At the B3LYP-D4/C-PCM with no outer waters level, [CeF3(OH)(H2O)3](aq) (spin singlet, pentagonal-bipyramidal coordination) shows a minimum Ce–F bond length of 2.142 Å, a longest Ce–F bond distance of 2.155 Å, a Ce–OH distance of 2.144 Å, a minimum Ce–O(H2O) bond distance of 2.547 Å and a d_max(Ce–OH2) of 2.597 Å.